Formula	Symmetry	Functional	ΔE_f [eV per atom]	measured
alpha-silver metavanadate	C2/c, monoclinic	r2SCAN+rVV10	-1.9	-
Lu2Y2C3	I213	r2SCAN	-0.4	-
AlCl3	R-3c	r2SCAN	-1.6	AlCl3 (C2/m): formation enthalpy = -704.2 kJ/mol (298.15 K)
Nb4CN3	P3m1, trigonal	PBEsol	-1.1	-